{"compound": "(111) cubic CaPt₃ surface", "space_group": "Pm3̄m", "method": "the study of adsorption in HSE06 (starting from r²SCAN's structures)", "hydrogen adsorption energy calculated with the HSE06 hybrid functional [eV]": -0.944, "ΔE_ads(CO) at the HSE06 level [eV]": -2.36, "HSE06-calculated ΔE_H* − ΔE_CO* [eV]": 1.42}
{"compound": "(111) cubic Pd₆Ag₂S surface", "space_group": "Fm3̄m", "method": "the study of adsorption in HSE06 (starting from r²SCAN's structures)", "hydrogen adsorption energy calculated with the HSE06 hybrid functional [eV]": -0.84}
{"compound": "Sc3Cu2Ga", "space_group": "P-3m1", "system": "(11-20) surface", "method": "the study of adsorption in HSE06 (starting from r²SCAN+rVV10's structures)", "hydrogen adsorption energy calculated with the HSE06 hybrid functional [eV]": -1.017}
{"compound": "(311̄) monoclinic Zr₄Ga₂S surface", "space_group": "C2/m", "method": "the study of adsorption in HSE06 (starting from r²SCAN's structures)", "hydrogen adsorption energy calculated with the HSE06 hybrid functional [eV]": -1.35}
{"compound": "Zr3As", "space_group": "P42/n", "system": "(110) surface", "method": "the study of adsorption in HSE06 (starting from r²SCAN's structures)", "hydrogen adsorption energy calculated with the HSE06 hybrid functional [eV]": -1.06, "nitrogen adsorption energy calculated with the HSE06 hybrid functional [eV]": -2.27, "E_ads(H) − E_ads(N) (HSE06) [eV]": 1.21}
{"compound": "(131̄) monoclinic HfTi₂N surface", "space_group": "C2/m", "method": "the study of adsorption in HSE06 (starting from r²SCAN's structures)", "hydrogen adsorption energy calculated with the HSE06 hybrid functional [eV]": -1.56, "nitrogen adsorption energy calculated with the HSE06 hybrid functional [eV]": -4.44, "E_ads(H) − E_ads(N) (HSE06) [eV]": 2.879}
{"compound": "InZr4S8", "space_group": "R-3m", "system": "(0001) surface", "method": "the study of adsorption in HSE06 (starting from r²SCAN's structures)", "hydrogen adsorption energy calculated with the HSE06 hybrid functional [eV]": 1.00}
{"compound": "Ca2Cu2HfS5", "space_group": "C2/m", "system": "(101) surface", "method": "the study of adsorption in HSE06 (starting from r²SCAN's structures)", "remark": "at this coverage", "hydrogen adsorption energy calculated with the HSE06 hybrid functional [eV]": 0.17}
{"compound": "LiCu3", "space_group": "I4/mmm", "system": "(112) surface", "method": "the study of adsorption in HSE06 (starting from r²SCAN's structures)", "hydrogen adsorption energy calculated with the HSE06 hybrid functional [eV]": -0.54, "sulfur adsorption energy calculated with the HSE06 hybrid functional [eV]": -1.59, "E_ads(H) − E_ads(S) (HSE06) [eV]": 1.04}
{"compound": "(001) orthorhombic LaNiRhIn surface", "space_group": "Pmma", "method": "the study of adsorption in HSE06 (starting from r²SCAN's structures)", "hydrogen adsorption energy calculated with the HSE06 hybrid functional [eV]": -0.135, "ΔE_ads(CO) at the HSE06 level [eV]": -0.20, "HSE06-calculated ΔE_H* − ΔE_CO* [eV]": 0.06}
{"compound": "ErCrO3", "space_group": "Pnma", "system": "(121) surface", "method": "the study of adsorption in HSE06 (starting from r²SCAN's structures)", "hydrogen adsorption energy calculated with the HSE06 hybrid functional [eV]": -0.90}
{"compound": "Ag6AuSn", "space_group": "Pmm2", "system": "(001) surface", "method": "the study of adsorption in HSE06 (starting from r²SCAN+rVV10's structures)", "hydrogen adsorption energy calculated with the HSE06 hybrid functional [eV]": 0.10}
{"compound": "(100) orthorhombic Rh₃SnBi₂ surface", "space_group": "Cmcm", "method": "the study of adsorption in HSE06 (starting from r²SCAN's structures)", "hydrogen adsorption energy calculated with the HSE06 hybrid functional [eV]": -0.77, "ΔE_ads(CO) at the HSE06 level [eV]": -1.854, "HSE06-calculated ΔE_H* − ΔE_CO* [eV]": 1.09}
{"compound": "(010) monoclinic Ti₅NbC₃ surface", "space_group": "C2/m", "method": "the study of adsorption in HSE06 (starting from r²SCAN's structures)", "hydrogen adsorption energy calculated with the HSE06 hybrid functional [eV]": -1.28, "nitrogen adsorption energy calculated with the HSE06 hybrid functional [eV]": -2.66, "E_ads(H) − E_ads(N) (HSE06) [eV]": 1.377}
{"compound": "Pm3Au5", "space_group": "Cmcm", "system": "(110) surface", "method": "the study of adsorption in HSE06 (starting from r²SCAN's structures)", "hydrogen adsorption energy calculated with the HSE06 hybrid functional [eV]": -0.237, "ΔE_ads(CO) at the HSE06 level [eV]": -0.41, "HSE06-calculated ΔE_H* − ΔE_CO* [eV]": 0.17}
{"compound": "(101̄4) rhombohedral TiMoC₂ surface", "space_group": "R3̄m", "method": "the study of adsorption in HSE06 (starting from r²SCAN's structures)", "hydrogen adsorption energy calculated with the HSE06 hybrid functional [eV]": -0.06, "ΔE_ads(OH) at the HSE06 level [eV]": -0.322, "HSE06-calculated ΔE_H* − ΔE_OH* [eV]": 0.26}
{"compound": "ThNI", "space_group": "P4/nmm", "system": "(001) surface", "method": "the study of adsorption in HSE06 (starting from r²SCAN+rVV10's structures)", "hydrogen adsorption energy calculated with the HSE06 hybrid functional [eV]": 2.16}
{"compound": "(110) thortveitite-type Cd₂As₂O₇ surface", "space_group": "C2/m", "method": "the study of adsorption in HSE06 (starting from r²SCAN's structures)", "hydrogen adsorption energy calculated with the HSE06 hybrid functional [eV]": 0.638}
{"compound": "(011̄2) rhombohedral Hf₃Zr₅N₈ surface", "space_group": "R3̄m", "method": "the study of adsorption in HSE06 (starting from r²SCAN's structures)", "remark": "on one of two sides that nearly tie", "hydrogen adsorption energy calculated with the HSE06 hybrid functional [eV]": -0.39, "nitrogen adsorption energy calculated with the HSE06 hybrid functional [eV]": 0.53, "E_ads(H) − E_ads(N) (HSE06) [eV]": -0.92}
{"compound": "(110) tetragonal CaPt₄In₆ surface", "space_group": "I4̄2m", "method": "the study of adsorption in HSE06 (starting from r²SCAN's structures)", "hydrogen adsorption energy calculated with the HSE06 hybrid functional [eV]": -0.683, "ΔE_ads(CO) at the HSE06 level [eV]": -1.49, "HSE06-calculated ΔE_H* − ΔE_CO* [eV]": 0.81}
{"compound": "(010) orthorhombic MgZn₃O₄ surface", "space_group": "Pmn2₁", "method": "the study of adsorption in HSE06 (starting from r²SCAN's structures)", "remark": "at this coverage", "hydrogen adsorption energy calculated with the HSE06 hybrid functional [eV]": 0.32}
{"compound": "(101) tetragonal YNb₂Ga₄ surface", "space_group": "I4/mmm", "method": "the study of adsorption in HSE06 (starting from r²SCAN's structures)", "hydrogen adsorption energy calculated with the HSE06 hybrid functional [eV]": -0.62, "nitrogen adsorption energy calculated with the HSE06 hybrid functional [eV]": -0.90, "E_ads(H) − E_ads(N) (HSE06) [eV]": 0.27}
{"compound": "La3Nb2N6", "space_group": "I4/mmm", "system": "(103) surface", "method": "the study of adsorption in HSE06 (starting from r²SCAN's structures)", "hydrogen adsorption energy calculated with the HSE06 hybrid functional [eV]": -1.07, "chlorine adsorption energy calculated with the HSE06 hybrid functional [eV]": -3.44, "E_ads(H) − E_ads(Cl) (HSE06) [eV]": 2.38}
{"compound": "(001) tetragonal ZrTa₂N surface", "space_group": "P4/nmm", "method": "the study of adsorption in HSE06 (starting from r²SCAN's structures)", "hydrogen adsorption energy calculated with the HSE06 hybrid functional [eV]": 0.123}